Q: What does PBE give for the (001) surface of ZrTiAs (P4/nmm)?
A: The work function is 3.01 eV.

Task: estimate the r²SCAN+rVV10 result for the (001) surface of CsSrPd3Sb3 (C2/m).
Answer: work function 1.53 eV

Q: What does PBE give for the (100) surface of WPt (P4/mmm)?
A: The work function is 4.79 eV.

Task: estimate the r²SCAN result for the (110) face of La2ON (P4/mmm, #123).
Answer: work function 1.87 eV

Q: What does r²SCAN give for the (001) face of Pt3Zn (P2/m, #10)?
A: The work function is 5.56 eV.

Task: estimate the r²SCAN result for the (111) face of L21 Pd2ZrAl.
Answer: work function 4.59 eV

Q: What does r²SCAN+rVV10 give for the (001) face of NbSn2 (Fddd, #70)?
A: The work function is 4.39 eV.

Task: estimate the r²SCAN+rVV10 result for the (110) face of LuPdPb (F-43m, #216).
Answer: work function 4.08 eV

Task: estimate the r²SCAN result for the (11-2) face of SrCuC (C2/m, #12).
Answer: work function 2.72 eV

Task: estimate the PBE result for the (0001) face of Ba2As (P-3m1, #164).
Answer: work function 2.60 eV

Task: estimate the PBE result for the (110) face of Sr2PdPt (Fm-3m, #225).
Answer: work function 2.86 eV

Q: What does r²SCAN+rVV10 give for the (10-12) face of IrB2 (P6_3/mmc, #194)?
A: The work function is 5.12 eV.

Task: estimate the r²SCAN result for the (100) surface of Mg2TiTa3O12 (Cmm2).
Answer: work function 7.95 eV

Task: estimate the PBE result for the (110) face of ZrCu2Cd (Fm-3m, #225).
Answer: work function 4.08 eV

Task: estimate the r²SCAN+rVV10 result for the (211) face of CsCl-type ZrRh.
Answer: work function 3.73 eV

Task: estimate the r²SCAN result for the (001) face of KThPt2 (Pmmn, #59).
Answer: work function 1.49 eV

Task: estimate the r²SCAN result for the (001) surface of KW2As2 (I4/mmm).
Answer: work function 1.70 eV

Task: estimate the r²SCAN+rVV10 result for the (110) face of LiPtInPb (F-43m, #216).
Answer: work function 3.70 eV

Task: estimate the r²SCAN result for the (101) surface of MgNiSi (Pnma) (no spin).
Answer: work function 3.59 eV

Q: What does r²SCAN+rVV10 give for the (111) face of IrSn2 (Fm-3m, #225)?
A: The work function is 4.50 eV.

Task: estimate the PBE result for the (10-12) face of ZrOs2 (P6_3/mmc, #194).
Answer: work function 4.09 eV

Task: estimate the PBE result for the (001) face of CsRh2Si2 (I4/mmm, #139).
Answer: work function 1.18 eV

Task: estimate the r²SCAN result for the (101) face of TbNiGe (Pnma, #62) (non-spin-polarized).
Answer: work function 2.97 eV

Task: estimate the r²SCAN+rVV10 result for the (100) face of LiRu2Al3 (Cmmm, #65).
Answer: work function 4.45 eV

Task: estimate the r²SCAN result for the (0001) face of CsPd3Pb5 (P6/mmm, #191).
Answer: work function 2.10 eV

Task: estimate the PBE result for the (001) surface of LaRuGe (P4/nmm).
Answer: work function 2.25 eV

Task: estimate the r²SCAN+rVV10 result for the (100) surface of Y3Co2 (Pnnm).
Answer: work function 3.73 eV

Task: estimate the PBE result for the (100) face of LiO (Fm-3m, #225).
Answer: work function 6.50 eV

Task: estimate the r²SCAN result for the (110) face of SrAuPb (F-43m, #216).
Answer: work function 3.21 eV

Task: estimate the PBE result for the (331) surface of RhSi2 (Fm-3m).
Answer: work function 4.84 eV

Q: What does r²SCAN+rVV10 give for the (001) face of WGe2 (I4/mmm, #139)?
A: The work function is 4.64 eV.

Task: estimate the r²SCAN+rVV10 result for the (110) surface of BaAl4 (I4/mmm).
Answer: work function 3.52 eV